* AgSn4Sb5 in I4/mmm: r2SCAN formation energy 0.1 eV/atom
* magnesium telluride (MgTe) in Imm2, neutral Te monovacancy, biaxially strained by +0.5% in the (110) plane, supercell of 32 atoms, magnesium-rich: PBEsol ΔEf 1.8 eV
* HfTa3C4 in I4/mmm, neutral Ta monovacancy (site 2 of 2), 32-atom supercell: r²SCAN+SOC D(E) averaged from about 0.4 eV below to about 0.4 eV above EF 0.234 states/eV per atom
* Nb2TiSe6 in C2/m, ultrathin sheet, 1-layer-thick film: HSE06+D3(BJ) calculated VBM–CBM gap 0.0 eV
* Hf3Cu2Al7 in C2/m, Mn at the Cu position, 1 of 6 replaced: HSE06 D(E) averaged from about 0.4 eV below to about 0.4 eV above EF 0.230 states/eV per atom
* Ti8Ni2CuAg in I4/mmm: vdW-DF-cx (remark: doubtful: it includes the strain energy of another functional's geometry) mixing enthalpy with respect to P4/mmm Ti4NiCu and P4/mmm Ti4NiAg 11.19 meV per atom
* Ta2VN3 in R32: optB86b-vdW formation energy -1.4 eV/atom
* Ti3InN2 in P63/mmc, neutral In vacancy, 48-atom cell: OFR2 D(E) averaged from about 0.4 eV below to about 0.4 eV above EF 0.570 states/eV per atom
* CuNiAl3 in Cmcm: r2SCAN (remark: doubtful) b-axis length 16.82 Å
* HfNb6Mo2, film with its surfaces parallel to the (001) planes, film thickness ~9 Å, plane indexed on the ordered lattice, Ta replacing the outermost Nb atoms: PBEsol workfunction 3.8 eV
* MnCoGe in Pnma, (001) facet, 14.0 Å thick film: PBEsol workfunction 4.5 eV
* In2Ga2BAs5 in Cm: r2SCAN hole effective mass mh* harmonically averaged over directions 0.085 m_0
* CaMnF6 in C2/m, (010) facet, 8.6 Å thick film: r²SCAN+rVV10 magnetic moment per atom 0.4 μ_B/atom
* Zn2Cr3O8 in C2/m, (100) facet, 9.5 Å thick film: r2SCAN surface energy σ 0.6 J m-2
* TaMo4Si3 in C2/c, neutral Mo monovacancy, vs. pure elements, 32 atoms/cell: PBEsol ΔEf 2.4 eV
* Ti2Ru3Ga in P4/mmm: HSE12s calculated VBM–CBM gap 0.0 eV